Computed values

La3Mg3PdAu2 (P-62m) | r2SCAN | 5d-projected local density of states at the Fermi level per eV per lanthanum atom: 1.31 | 4f-projected local density of states at the Fermi level per eV per lanthanum atom: 0.17 | 4d-projected local density of states at the Fermi level per eV per palladium atom: 0.13 | 5d-projected local density of states at the Fermi level per eV per gold atom: 0.058
MnRuIr2 (I4/mmm) | r2SCAN | 3d-projected local density of states at the Fermi level per eV per manganese atom: 0.49 | 4d-projected local density of states at the Fermi level per eV per ruthenium atom: 0.92 | 5d-projected local density of states at the Fermi level per eV per iridium atom: 0.72